Computed values

MVS run on ErAgTe2 (P-421m) finished: calculated bandgap = 0.59 eV
MS1 run on Mg2Pb2Se3Te (010) (P1, no. 1), 4.2 Å film (remark: doubtful: it includes the strain energy of another functional's geometry) finished: surface energy γ = 0.19 J/m²
HSE12 run on ScHfTe4 (P2/m, no. 10), 2D sheet, 1 layer finished: work function = 5.99 eV
PET-OMAD-S (machine-learned potential) run on Nb2WMo (F-43m, no. 216), neutral Nb-site vacancy (next to 4 Mo and 4 Nb), 32-atom cell, from the pure elements finished: formation energy E_f = 3.15 eV
DFT-LDA run on Sc3IrO6 (R-3, no. 148), neutral Sc-site vacancy, 40-atom cell finished: net magnetic moment of the simulation cell (spin only) = 3 Bohr magnetons, largest local magnetic moment (spin contribution) = 0.551 Bohr magnetons
DFT (r2SCAN) run on Li2CO3 (P63/mmc) finished: ΔE_f = -1.88 eV/atom; vs measured: Li2CO3 (C2/c): formation enthalpy = -1215.9 kJ/mol (298 K)
hybrid DFT (HSE06) run on Mg3PtPd2Zn3 (P-62m), Sn substituting for Zn, 1 in 9 finished: ΔE_sub = -0.05 eV
DFT (PBEsol) run on Sr3Mg9Zn2 (Immm) finished: N(E) within ~0.4 eV of E_F = 0.611 states/eV per atom
TASK run on CsTl3K4S4 (Pm, no. 6) finished: m_e* = 0.75 mₑ
DFT-LDA run on Hf2ZrTiTe8 (C2/m, no. 12), 2D sheet, 2 layers finished: work function = 5.07 eV
DFT (PBEsol) run on KLiCd3O4 (Cm, no. 8) (remark: doubtful) finished: static relative permittivity = 12.6
hybrid DFT (HSE06) run on MgAg2SnS4 (P-42m, no. 111) finished: a-axis lattice constant = 5.662 Å, c-axis length = 6.006 Å
PET-OMat-S (machine-learned potential) run on TiNbMnRu (110) (F-43m, no. 216), 8.6 Å film finished: surface energy γ = 2.47 J/m²
DFT (r2SCAN) run on Ta4Pt (I4/m), neutral Ta-on-Pt antisite, 25-atom cell finished: mean outward relaxation of the nearest neighbours around the defect = -0.016 Å, largest host-atom relaxation distance = 0.131 Å
r2SCAN+D3(BJ) run on In3GaSe2S2 (Pm), sheet, 2 layers (remark: doubtful) finished: ionization potential (IP) = 6.22 eV
TM run on CuAlSSe (Cc), P substituting for S, 1 in 10 (remark: doubtful: it includes the strain energy of another functional's geometry) finished: ΔE_sub = 1.82 eV
DFT (r2SCAN) run on NiAg8In5 (Amm2, no. 38) finished: ΔE_f = 0.00 eV/atom
DFT-LDA run on WMoO4 (P-6m2), neutral Mo vacancy, under +2% of biaxial strain in the (0001) plane, 24-atom cell (remark: doubtful) finished: net magnetic moment of the simulation cell (spin only) = 0.166 Bohr magnetons, largest local magnetic moment (spin contribution) = 0.037 Bohr magnetons
DFT (r2SCAN) run on Cr3Si (Pm-3n, no. 223), Pt dopant on a Si site, 1 in 8 finished: N(E) within ~0.4 eV of E_F = 0.689 states/eV per atom
DFT (PBEsol) run on AgHg2InTe4 (I-42m, no. 121), Li dopant on a Hg site, 1 in 8 (remark: doubtful) finished: ΔE_sub = -0.78 eV
HISS run on GeP (R-3m, no. 166), 2D sheet, 3 layers finished: ionization potential (IP) = 5.58 eV
BLYP run on LaRuSn (001) (C2/m, no. 12), 5.0 Å film finished: N(E) within ~0.2 eV of E_F = 0.351 states/eV per atom
DFT-LDA run on Ga2AlN3 (110) (C2221, no. 20), 12.7 Å film finished: electron affinity (EA) = 5.82 eV
r2SCAN+D3(BJ) run on LaOAt (P4/nmm, no. 129) finished: volume = 27.8 Å^3/atom
hybrid DFT (HSE06) run on TiCoGe2 (P4/nmm), (100) surface, 9.2 Å film finished: work function = 4.47 eV
DFT (r2SCAN) run on chalcopyrite ZnGeP2, Ag dopant on a Zn site, 1 in 10 finished: a-axis lattice constant = 5.471 Å, c-axis length = 10.70 Å, ⟨d⟩ from the doped site to its 4 NNs = 2.431 Å, ΔV/V (per-atom volumes) = 0.561 %
mBEEF run on HgTeCl (P-1, no. 2), 2D sheet, 4 layers finished: m_e* = 0.19 mₑ
Stillinger-Weber (force field) run on Mo4Te5Se2S, 2D sheet finished: E_mix (reference: Mo2SeS3 and Mo2Te3Se sheets of the same type) = 17.48 meV atom⁻¹
hybrid DFT (HSE06) run on NbAs2 (C2/m), (110) surface, 9.3 Å film finished: work function = 5.06 eV
MS0 run on MgHf2Ir3 (101) (P4/mmm, no. 123), 15.0 Å film (remark: doubtful: it includes the strain energy of another functional's geometry) finished: surface energy γ = 2.51 J/m²
r2SCAN+D3(BJ)-ATM run on Cs3IrO4 (I4/mmm, no. 139) finished: largest local magnetic moment (spin contribution) = 0.784 Bohr magnetons
HSE06+D3(BJ) run on Sn3Pt2S10 (C2/m, no. 12) finished: calculated bandgap = 2.11 eV